Calculated properties

Ti$_{2}$Co$_{2}$Cu (Immm), same cell size and shape as Ti$_{2}$Co$_{2}$Al by PET-OMat-S (machine-learned potential) → lowest optical phonon frequency at Γ (imaginary shown as negative) 96.32 cm-1
CaRhN (P42/mmc) by PBEsol → elastic stiffness coefficient c$_{33}$ 78.09 GPa, elastic stiffness coefficient c$_{44}$ 42.53 GPa, VRH Poisson's ratio 0.285, speed of sound (longitudinal, polycrystalline) 5.711 km/s, speed of sound (shear waves, polycrystal) 3.131 km/s, Debye temperature from elastic constants 416.1 K
Sc$_{2}$IrZn (Fm$\bar{3}$m) by LDA → V/N 16.4 A^3/atom
Na2InAlSe3S (P1) by GW (G0W0 from r2SCAN) → calculated band gap 3.75 eV
Hf3Zn2In (P4/mmm) by r2SCAN → cell parameter a 3.039 angstrom, c lattice constant 12.29 angstrom, mass density 11.43 g/cm³, average distance from each atom to its closest neighbor 2.891 angstrom, distance from indium to the closest atom in its first coordination shell 3.039 angstrom, distance from In to its farthest first-shell neighbor 3.173 angstrom
TiMo$_{2}$Nb$_{3}$C$_{3}$ (R3) by HSE06 → calculated band gap 0.00 eV
MgPd$_{3}$Ag$_{2}$ (P$\bar{3}$m1) by PBEsol → formation energy -0.30 eV/atom
RuIr$_{3}$ (Cmmm) by rev-vdW-DF2 → V/N 14.1 A^3/atom
Rh3Ir (Pm-3m) by HSE06 → V/N 13.6 A^3/atom
TaHf$_{2}$MoCo$_{2}$ (Fmm2) by r2SCAN → mass density 13.17 g/cm³, average distance from each atom to its closest neighbor 2.589 angstrom, cell parameter a 5.069 angstrom, cell length b 8.672 angstrom, average of the 15 shortest interatomic distances from the Hf site 3.000 angstrom
NbV$_{2}$Si (Ama2) by PBEsol → V/N 13.8 A^3/atom
Pb$_{3}$HgSeTe$_{3}$ (Amm2) by GFN1-xTB (tight binding) (remark: doubtful: it relaxed to a cell whose proportions differ from the given one's by over 8%) → V/N 28.5 A^3/atom